Computed values

With LDA, we obtain for orthorhombic FeCo (Cmmm, No. 65) a N(E) within ~0.2 eV of E_F of 1.111 states/eV per atom, a spin polarisation of the electronic states near the Fermi level of -57.92 % and a largest on-site spin moment of 2.451 μB. As measured, FeCo (ordered CsCl type, Pm-3m) has an ordered moment of 3.05 μB (for Fe, approximate).
Calculations on the (001) surface plane of tetragonal Al₃Ru₂ (I4/mmm, No. 139) (14.3 Å thick layer) with PBEsol (remark: doubtful) yield a N(E) within ~0.2 eV of E_F of 0.204 states/eV per atom.
With PBE, we obtain for the (010) surface plane of orthorhombic In₈CuAu (C222, No. 21) (12.2 Å thick layer) (remark: doubtful) a N(E) within ~0.2 eV of E_F of 0.513 states/eV per atom.
Calculations on Ta2NbSi6 (C222) with LDA yield a N(E) within ~0.2 eV of E_F of 0.359 states/eV per atom.
With PBEsol, we obtain for the (110) surface plane of CuAu-type InMg (13.9 Å thick layer) a N(E) within ~0.2 eV of E_F of 0.484 states/eV per atom.
With rev-vdW-DF2, we obtain for 1T-TaS₂ a N(E) within ~0.2 eV of E_F of 0.473 states/eV per atom and an average electron speed at the Fermi level of 5.510 10⁵ m/s.
Calculations on orthorhombic WTaN₂ (Imm2, No. 44) with r2SCAN yield a N(E) within ~0.2 eV of E_F of 0.347 states/eV per atom.
With RPBE, we obtain for hexagonal AgCo (P6̄m2, No. 187) a N(E) within ~0.2 eV of E_F of 0.918 states/eV per atom, an average electron speed at the Fermi level of 3.620 10⁵ m/s, a spin polarisation of the electronic states near the Fermi level of -68.38 %, a largest on-site spin moment of 1.848 μB, a G_Hill of 41.59 GPa and an aggregate Young's modulus Y (VRH) of 111.0 GPa.
Calculations on a sheet of NbSe2 (P63/mmc) (2 layers) with r2SCAN+rVV10 yield a N(E) within ~0.2 eV of E_F of 0.874 states/eV per atom.
With PBEsol, we obtain for the (112̄0) surface plane of rhombohedral NiPd (R3̄m, No. 166) (6.6 Å thick layer) a N(E) within ~0.2 eV of E_F of 1.609 states/eV per atom, a spin polarisation of the electronic states near the Fermi level of -73.81 % and a largest on-site spin moment of 0.877 μB.
Calculations on the (100) surface plane of tetragonal Ru₂LuSi₂ (I4/mmm, No. 139) (4.2 Å thick layer) with PBEsol yield a N(E) within ~0.2 eV of E_F of 1.020 states/eV per atom.
With PBE, we obtain for the (010) surface plane of monoclinic ordered CGe₀.₅Si₂.₅ (Cm, No. 8) (14.2 Å thick layer) a N(E) within ~0.2 eV of E_F of 0.206 states/eV per atom.